Calculated properties

NbH10C4OS2Cl3 in P1 by r²SCAN+rVV10 → NN H–C separation 1.09 Å, NN Nb–O separation 1.71 Å, NN C–S separation 1.80 Å, NN Nb–Cl separation 2.35 Å
LiBaAgGeS4 in I-4 by r2SCAN → NN Ge–S separation 2.22 Å, NN Li–S separation 2.50 Å, NN Ag–S separation 2.62 Å, NN Ba–S separation 3.21 Å
NaHf2N3 in Cmcm by r2SCAN → NN Hf–N separation 2.00 Å, NN Na–N separation 2.31 Å
Cu2AuSbSe4 in I-42m by r2SCAN → NN Cu–Se separation 2.41 Å, NN Au–Se separation 2.59 Å, NN Sb–Se separation 2.60 Å